Cu₂Pt₉Ta (P4/mmm), niobium on the tantalum site (Nb_Ta), 1 of 4 replaced by N12 => density of states within about 0.4 eV of the Fermi level 0.868 states/eV per atom
GeIrMgRu (F4̄3m), calcium on the magnesium site (Ca_Mg), 1 of 8 replaced by MACE-MPA-0 (machine-learned potential) => substitution energy 0.98 eV